Calculated properties

r2SCAN+rVV10 shifted to the HSE06 gap run on alpha-ThCl₄ finished: refractive index at long wavelengths = 1.92, electronic permittivity = 3.70, refractive index at 589 nm = 1.96, birefringence at long wavelengths = 0.052, birefringence at 589 nm = 0.058, Abbe number = 34
r2SCAN+rVV10 run on monoclinic C₄H₈BNaO₄ (C2/c) finished: elastic constant (C11) = 33.3 GPa, elastic constant (C12) = 12.5 GPa, elastic constant (C13) = 9.5 GPa, elastic constant (C22) = 15.9 GPa, elastic constant (C23) = 12.1 GPa, elastic constant (C33) = 39.0 GPa
r2SCAN run on Ba8Sr3CaW4O24 (P-1) finished: mean electron mass = 0.91 m_e
r2SCAN run on tetragonal NiRhSi (P4/nmm) finished: absorption of a small sphere in water (400 to 700 nm) = 14 μm²/μm³, absorption of a small sphere in water (700 to 1350 nm) = 6.4 μm²/μm³
r2SCAN run on cubic Pa₃As₄ (I-43d) finished: plasma frequency = 1.30 eV, rms Fermi velocity = 1.05 ×10⁵ m/s, resistivity times mean free path = 35.5 ×10⁻¹⁶ Ω m², spin polarisation of current = 42 %
r2SCAN+rVV10 run on rhombohedral Cs₃Na₃MgBr₈ (R-3m) finished: mean electron mass = 0.43 m_e
r2SCAN run on tetragonal PdCuAs (I4mm) finished: mean Bader charge (Pd) = -0.20 e, mean Bader charge (Cu) = 0.29 e, mean Bader charge (As) = -0.09 e
r2SCAN run on cubic V₆PtGe (Pm-3) (remark: With all its spins parallel, the crystal lies 2.5 meV per spin above this order in r2SCAN, which is far less than in the model. So its spins don't follow the model, and none of these values can be relied on) finished: Curie Weiss temperature = -35 K
r2SCAN run on monoclinic Li₄Ca₂MgSi₂N₆ (C2/m) finished: distance to the next valence band = 0.18 eV
r2SCAN run on tetragonal La₂Au₃InGa₄ (P-4m2) finished: mean Bader basin volume (La) = 22.9 Å³, mean Bader basin volume (Au) = 26.0 Å³, mean Bader basin volume (In) = 21.8 Å³, mean Bader basin volume (Ga) = 16.9 Å³
r2SCAN run on tetragonal Ir₂InB₂ (I4/mmm) finished: nearest neighbours (B–B) = 2.08 Å, nearest neighbours (Ir–B) = 2.14 Å, nearest neighbours (In–In) = 2.95 Å
r2SCAN run on cubic Ta₆PtSb (Pm-3) finished: states at the Fermi level = 1.21 per eV per atom
r2SCAN+rVV10 run on triclinic C₁₈H₁₇NO₃S (P-1) finished: mean Bader basin volume (C) = 9.8 Å³, mean Bader basin volume (H) = 5.9 Å³, mean Bader basin volume (O) = 14.7 Å³, mean Bader basin volume (N) = 13.6 Å³, mean Bader basin volume (S) = 25.8 Å³
r2SCAN run on orthorhombic VMoCoPt (Pmmm) finished: mean Bader charge (V) = 1.08 e, mean Bader charge (Mo) = 0.47 e, mean Bader charge (Co) = -0.16 e, mean Bader charge (Pt) = -1.39 e
r2SCAN + spin-orbit coupling run on orthorhombic RbBBr₄ (Cmcm) finished: valence spin splitting = 0.00 meV, valence spin splitting coefficient α = 0.00 eV Å, conduction spin splitting = 0.00 meV, conduction spin splitting coefficient α = 0.00 eV Å
r2SCAN run on La2Co (Pnma) finished: mean Bader basin volume (La) = 26.4 Å³, mean Bader basin volume (Co) = 26.7 Å³
r2SCAN run on orthorhombic LaZrCo₁₀ (Pmmm) finished: nearest neighbours (Co–Co) = 2.36 Å, nearest neighbours (Zr–Co) = 2.70 Å, nearest neighbours (La–Co) = 2.93 Å
r2SCAN+rVV10 run on orthorhombic YI₂F (Immm) finished: energy above hull = 46 meV/atom, cohesive energy = 4.58 eV/atom, density = 4.44 g/cm³, formation energy with spin-orbit coupling = -2.538 eV/atom
r2SCAN run on triclinic Hg₂ZnO₂(SeO₄) (P-1) finished: energy of formation = -0.81 eV/atom
r2SCAN run on orthorhombic NdNiAl₄ (Cmcm) finished: states at the Fermi level per eV per atom of its element (Nd 5d) = 0.51, states at the Fermi level per eV per atom of its element (Ni 3d) = 0.28, states at the Fermi level per eV per atom of its element (Al 3p) = 0.22
r2SCAN run on tetragonal ScPd₉Te₂ (P4/mmm) finished: mean Bader charge (Sc) = 1.67 e, mean Bader charge (Pd) = -0.25 e, mean Bader charge (Te) = 0.29 e
r2SCAN+rVV10 run on triclinic RhBi₂ finished: elastic constant (C44) = 36.2 GPa, elastic constant (C55) = 15.0 GPa, elastic constant (C66) = 17.1 GPa, elastic constant (C14) = 5.0 GPa, elastic constant (C15) = -0.7 GPa, elastic constant (C16) = 1.9 GPa
r2SCAN+rVV10 run on monoclinic Na₂CeThTe₄ (P2/m) finished: sizes of spin moments (with spin-orbit coupling, Ce) = 1.15 μB, sizes of spin moments (with spin-orbit coupling, Th) = 0.16 μB, net spin moment (with spin-orbit coupling) = 1.69 μB per formula unit
r2SCAN+rVV10 run on monoclinic Fr₂Pb₃I₈ (C2/m) finished: mean Bader basin volume (Fr) = 45.6 Å³, mean Bader basin volume (Pb) = 27.1 Å³, mean Bader basin volume (I) = 54.9 Å³